Simulation summary

compound & symmetry & case & theory & result & measured \\
\hline
MgZn3S3Se & R3m & - & PBEsol & lattice parameter a 3.887 angstrom; unit-cell parameter c 38.18 angstrom & - \\
SnSi5 & Imm2 & (010) surface, 5.9 Å film, hydrogen-capped & HSE06@PBE & conduction band minimum below the vacuum level 2.90 eV & - \\
orthorhombic NaBiS₂ & Fdd2 & (010) surface, film 8.8 angstroms in thickness & PBE & surface energy per unit area 0.24 J/m² & - \\
orthorhombic PtNiSi₂ & Pmn2₁ & (100) surface, film 3.5 angstroms in thickness & PBE & surface energy per unit area 1.55 J/m² & - \\
rhombohedral ZnSiN₂ & R3m & - & PET-OMAD-S+D3(BJ) (machine-learned potential) & wavenumber of the lowest-lying optical phonon at the Brillouin zone centre (negative if imaginary) 174.0 1/cm & - \\
tetragonal BaAl₄ & I4/mmm & - & PBEsol & ΔHf -0.25 eV/atom & formation enthalpy -28 kcal/mol (298 K) \\
InGa3Al2N6 & P3m1 & Mn substituting for Al (site 2 of 2), 1 in 6 & PBE & total spin magnetic moment of the cell 4 μ_B; largest single-site spin moment (m_max) 3.755 μ_B & - \\
orthorhombic In₃P₂As & Imm2 & (010) surface, film 18.9 angstroms in thickness & PET-OMAD-S (machine-learned potential) & surface energy per unit area 0.68 J/m² & - \\